{"compound": "Si–Ge in GaN", "method": "HSE06 momentum matrix elements and transition energies", "radiative capture coefficient C_n [10⁻¹³ cm³/s]": 1.39}
{"compound": "Li-O defect in Al6Ga30N36", "method": "HSE06 momentum matrix elements and transition energies", "radiative capture coefficient C_n [10⁻¹³ cm³/s]": 0.273}
{"compound": "Al26Ga10N36 containing strontium as an impurity", "method": "HSE06 momentum matrix elements and transition energies", "radiative capture coefficient C_n [10⁻¹³ cm³/s]": 0.124}
{"compound": "Al12Ga20In4N36 containing mercury as an impurity", "method": "HSE06 momentum matrix elements and transition energies", "radiative capture coefficient C_n [10⁻¹³ cm³/s]": 0.478}
{"compound": "Mg-As defect in Ga32In4N36", "method": "HSE06 momentum matrix elements and transition energies", "radiative capture coefficient C_n [10⁻¹³ cm³/s]": 0.321}
{"compound": "Cd in GaN", "method": "VASP (PBE+U)", "radiative capture coefficient C_n [10⁻¹³ cm³/s]": 0.541}
{"compound": "Al30In6N36 containing magnesium as an impurity", "method": "HSE06 momentum matrix elements and transition energies", "radiative capture coefficient C_n [10⁻¹³ cm³/s]": 0.621}
{"compound": "Al8Ga27In1N36 containing mercury as an impurity", "method": "HSE06 momentum matrix elements and transition energies", "radiative capture coefficient C_n [10⁻¹³ cm³/s]": 0.642}
{"compound": "Al14Ga20In2N36 containing mercury as an impurity", "method": "HSE06 momentum matrix elements and transition energies", "radiative capture coefficient C_n [10⁻¹³ cm³/s]": 0.569}
{"compound": "Al6Ga30N36 containing carbon as an impurity", "method": "HSE06 momentum matrix elements and transition energies", "radiative capture coefficient C_n [10⁻¹³ cm³/s]": 0.564}
{"compound": "Al4Ga29In3N36 containing mercury as an impurity", "method": "HSE06 momentum matrix elements and transition energies", "radiative capture coefficient C_n [10⁻¹³ cm³/s]": 0.487}